{"formula": "monoclinic HfO2", "sg": "P21/c", "case": "interstitial C, net spin 1 μB at charge +1 and 0 μB at charge 0", "xc": "DD-r2SCAN", "remark": "the host also self-traps holes; such values missed their lab check", "vertical PL energy, valence band hole captured by the defect at q = 0 [eV]": 2.63, "E_abs for hole photoemission to the valence band from q = +1 (vertical) [eV]": 5.80}